DFT results

Q: What does transition-state theory on HSE06-D3(BJ)//r²SCAN+rVV10 give for the etch step (*Ge)GeH2(OH) + HCl(g) → *GeH + GeH2Cl(OH)(g) (HCl breaking the last Ge-Ge back bond) on Ge(111) surface with each topmost Ge atom bonded to one H atom (computational cell spanning 1.25 nm² in the surface plane) (remark: r2SCAN+rVV10 missed its lab check on barriers)?
A: The log₁₀[r(1 Torr, 25 °C)/s⁻¹] for reaction from the gas phase (r per free site) is -18.4, the log₁₀[r(1 Torr, 250 °C)/s⁻¹] for reaction from the gas phase (r per free site) is -9.4, the log₁₀[r(1 Torr, 600 °C)/s⁻¹] for reaction from the gas phase (r per free site) is -4.5, the log10 of the rate constant in s⁻¹ for reaction from the adsorbed state at 25 °C is -15.6, the log10 of the rate constant in s⁻¹ for reaction from the adsorbed state at 250 °C is -3.7 and the log10 of the rate constant in s⁻¹ for reaction from the adsorbed state at 600 °C is 2.6.

Q: What does transition-state theory on HSE06-D3(BJ)//r²SCAN+rVV10 with a ωB97M-V cluster correction give for the etch step (*CH2)SiF(CH3)2 + HCl(g) → *CH3 + SiClF(CH3)2(g) (HCl breaking the last Si-C back bond) on α-cristobalite SiO$_{2}$(101) surface with 4.9 single silanols/nm² (computational cell spanning 1.63 nm² in the surface plane) (remark: r2SCAN+rVV10 missed its lab check on barriers)?
A: The log₁₀[r(1 Torr, 25 °C)/s⁻¹] for reaction from the gas phase (r per free site) is -24.0, the log₁₀[r(1 Torr, 250 °C)/s⁻¹] for reaction from the gas phase (r per free site) is -12.7, the log₁₀[r(1 Torr, 600 °C)/s⁻¹] for reaction from the gas phase (r per free site) is -6.6, the log10 of the rate constant in s⁻¹ for reaction from the adsorbed state at 25 °C is -20.3, the log10 of the rate constant in s⁻¹ for reaction from the adsorbed state at 250 °C is -6.4 and the log10 of the rate constant in s⁻¹ for reaction from the adsorbed state at 600 °C is 1.0.